CuB0.357Al0.643Se2 [No. 122], random-alloy phase by DFT-r2SCAN => mean nearest neighbour distances (Al–Se) 2.39 Å, mean nearest neighbour distances (B–Se) 2.12 Å